Calculations on a surface Cu atom (bonded to 2 O, and to C and Mo of the adsorbate; 0.8 Å below the adsorbate-free surface's top heavy atom) beside intact adsorbed Mo(CO)6 on pristine Cu<sub>2</sub>O (111) facet (adsorbate coverage of 0.81 per nm²) with HSE06 ΔSCF on r2SCAN+rVV10 geometries (remark: its lab check passed, but had no case like this; another termination may be more stable; the surface is metastable, as it has a lower form; partly dissociated, with a bond stretched by over 18%; includes a rearrangement of the slab; its calibration, in a metal, may not carry over; a bond of the surface opens; less sure for a transition metal in a compound) yield a Cu 2p3/2 BE (vs. E<sub>vac</sub> of the adsorbate-free surface, one-point calibration to experiment) of 937.66 eV.
With PBEsol ΔSCF on r2SCAN+rVV10 geometries, we obtain for a surface Cu atom (bonded to 8 Cu, and to Cl of the adsorbate; level with the adsorbate-free surface's top heavy atom; one of 8 alike) beside reacted Cl2 (split into 2 × Cl (on Cu)) on clean (100) surface of copper (adsorbate coverage of 0.99 per nm²) (remark: other products may be lower) an E<sub>B</sub>(Cu 2p3/2) (E<sub>F</sub> = 0, calibrated to one experimental line) of 932.53 eV and a Cu 2p3/2 BE shift from the substrate signal of -0.28 eV.
Calculations on a Cu atom (in C5H7CuO2; bonded to 2 O, and to 2 W of the surface) of the adsorbed product of the step Cu(acac)2 → Cu(acac)* + acac* on bare W(110) (coverage 0.88 per nm²) with RPBE ΔSCF on r2SCAN+rVV10 geometries (remark: its lab check passed, but had no case like this; its calibration, in a metal, may not carry over; the product may have lower forms; less sure for a transition metal in a compound) yield an E<sub>B</sub>(Cu 2p3/2) (E<sub>F</sub> = 0, calibrated to one experimental line) of 932.48 eV.